Computed values

Within HSE06, Mg2K2Si2O7 (10-10) (P-31m, #162) (8.8 Å thick film) is found to have an electron affinity χ of 0.60 eV. Within PBEsol, a neutral Sr vacancy in SrCaNI (P-6m2) (32-atom cell) is found to have a M_tot per cell of 2 Bohr magnetons and a maximum local spin moment of 0.492 Bohr magnetons. Within PBEsol, the (100) surface of BaCoSi (P4/nmm) (5.8 Å film) is found to have a density of states within about 0.2 eV of the Fermi energy of 0.635 states/eV per atom and a maximum local spin moment of 0.000 Bohr magnetons. Within WC, the cesium lanthanum bismuth selenide Cs2LaBiSe4 (P2/m, #10) is found to have an enthalpy of formation of -1.29 eV/atom. the lithium strontium iridium oxide LiSr3IrO6 (R-3c, #167) was studied in MS-B86bl, where its density of states within about 0.4 eV of the Fermi energy equals 0.349 states/eV per atom, its spin polarization P close to the Fermi level equals -73.00 % and its maximum local spin moment equals 1.113 Bohr magnetons. Within EAM (force field), the Ti-Pt-Cu compound TiPtCu4 (F-43m, #216) is found to have a K0 of 166 GPa. A (10-10) thin film of Mg-Rh-Cu-In compound Mg3RhCu2In3 (about 13 Å thick, orientation given in the ordered crystal's axes, with mercury in place of the outermost indium) was studied in r2SCAN, where its work function Φ equals 4.12 eV. Within PBEsol, the (10-11) face of zirconium titanium antimonide ZrTi6Sb6 (P6/mmm, #191) (8.6 Å thick film) is found to have a γ_surf of 1.29 J/m^2. zinc-blende GaAs was studied in HSE06, where its calculated largest spacing between adjacent energy levels near the Fermi level equals 1.532 eV and its calculated highest occupied to lowest unoccupied eigenvalue gap equals 1.532 eV. In the lab, it shows a band gap of 1.42 eV (300 K). Within HISS, NbO-type MoN is found to have a density of states within about 0.4 eV of the Fermi energy of 0.235 states/eV per atom. Within HSE06, the neutral point defect Va_Co in Ti-Co-Al compound TiCo2Al3 (P4/mmm, #123) (24-site supercell) is found to have a density of states within about 0.4 eV of the Fermi energy of 0.349 states/eV per atom. Within r2SCAN, the (10-10) surface of FeCo4Pt (P6/mmm) (13.8 Å film) is found to have a magnetic moment per atom of 1.83 μB per atom.